Calculated properties

Crystal; Space group; Method; r2SCAN band gap with spin-orbit coupling [eV]
C₁₆H₁₅ClN₂O₂S; #2; r²SCAN + SOC; 3.39